DFT results

Task: estimate the r²SCAN result for cubic spinel Cd$_2$GeO$_4$.
Answer: theoretical density 6.85 g/cm^3, E$_{compound}$ − E$_{competing}$ phases 67 meV/atom and crystal binding energy relative to isolated atoms 3.98 eV per atom
Experiment gives Cd2GeO4 (olivine, Pnma) a density of 6.4 g/cm³ (direct density measurement).

Task: estimate the r²SCAN result for chalcopyrite CuBS$_2$.
Answer: theoretical density 4.09 g/cm^3, E$_{compound}$ − E$_{competing}$ phases -16 meV/atom and crystal binding energy relative to isolated atoms 4.44 eV per atom

Task: estimate the r²SCAN result for LaPd$_2$Al$_2$ [P4/nmm].
Answer: theoretical density 6.83 g/cm^3, E$_{compound}$ − E$_{competing}$ phases 0 meV/atom, crystal binding energy relative to isolated atoms 4.75 eV per atom and D(E$_F$) 0.71 per eV per atom

Q: What does r²SCAN give for CuCdP [F-43m]?
A: The theoretical density is 6.68 g/cm^3, the E$_{compound}$ − E$_{competing}$ phases is 176 meV/atom, the crystal binding energy relative to isolated atoms is 2.73 eV per atom and the D(E$_F$) is 0.24 per eV per atom.

Task: estimate the r²SCAN result for V3Cr2B6 [Cmmm].
Answer: theoretical density 5.82 g/cm^3, E$_{compound}$ − E$_{competing}$ phases 16 meV/atom, crystal binding energy relative to isolated atoms 5.98 eV per atom and D(E$_F$) 0.50 per eV per atom

Task: estimate the r²SCAN result for chalcopyrite-type NaPN$_2$.
Answer: theoretical density 3.17 g/cm^3, E$_{compound}$ − E$_{competing}$ phases -210 meV/atom and crystal binding energy relative to isolated atoms 4.31 eV per atom

Q: What does r²SCAN give for La$_3$Ni$_2$In$_7$ [Cmmm]?
A: The theoretical density is 7.42 g/cm^3, the E$_{compound}$ − E$_{competing}$ phases is 21 meV/atom, the crystal binding energy relative to isolated atoms is 3.69 eV per atom and the D(E$_F$) is 0.57 per eV per atom.

Task: estimate the r²SCAN result for TaRu3 [Pm-3m].
Answer: theoretical density 13.85 g/cm^3, E$_{compound}$ − E$_{competing}$ phases 65 meV/atom, crystal binding energy relative to isolated atoms 6.91 eV per atom and D(E$_F$) 1.02 per eV per atom

Q: What does r²SCAN give for YS$_2$ [C2/m]?
A: The theoretical density is 3.69 g/cm^3, the E$_{compound}$ − E$_{competing}$ phases is 3 meV/atom and the crystal binding energy relative to isolated atoms is 5.35 eV per atom.
In the lab, YS2 (phase not stated) shows a density of 4.25 g/cm³.

Task: estimate the r2SCAN+rVV10 result for Ca$_2$IrO$_5$ [Pnma].
Answer: theoretical density 5.94 g/cm^3, E$_{compound}$ − E$_{competing}$ phases 61 meV/atom and crystal binding energy relative to isolated atoms 5.36 eV per atom

Task: estimate the GGA-PBEsol result for V$_2$RuPt [Cmmm].
Answer: theoretical density 12.24 g/cm^3, E$_{compound}$ − E$_{competing}$ phases 14 meV/atom and D(E$_F$) 0.65 per eV per atom

Q: What does r2SCAN+rVV10 give for K4OBr2 [I4/mmm]?
A: The theoretical density is 2.60 g/cm^3, the E$_{compound}$ − E$_{competing}$ phases is 2 meV/atom and the crystal binding energy relative to isolated atoms is 3.01 eV per atom.